Computed values

Calculations on the band of the less bonded N-H stretch of hydrogen-bonded NH2 bonded to Al (one mode per cell) at the reacting site after the step N-H* + HfCl4 → N-HfCl3* + HCl on (NH2 + H)/AlN(10-10) at full coverage (one NH2 atop each surface Al, one H atop each surface N) (0.9 nm² cell) with PBEsol (remark: not checked against measurements; the product may have lower forms; rough, from few k-points) yield an in-plane IR intensity per cell (x + y) of 14 km/mol.